Computed values

the gas-phase reaction HfCpCl3 + B(OH)(OSiH3)2 → Hf(OB(OSiH3)2)Cl3 + CpH, second reactant: a molecular model of boron's hydroxyl; surface modeled: silica by transition-state theory with Eckart tunneling on PBE0-D3(BJ)//ωB97X-D3(BJ) (remark: not checked against measurements; another of the model's groups binds in the highest saddle, which may lie too low; part of the path wasn't followed, so the barrier may be higher) -> common logarithm of the high-pressure limiting rate coefficient in cm³ molecule⁻¹ s⁻¹ at 100 °C -25.3, common logarithm of the high-pressure limiting rate coefficient in cm³ molecule⁻¹ s⁻¹ at 200 °C -23.6, common logarithm of the high-pressure limiting rate coefficient in cm³ molecule⁻¹ s⁻¹ at 300 °C -22.4, common logarithm of the high-pressure limiting rate coefficient in cm³ molecule⁻¹ s⁻¹ at 400 °C -21.6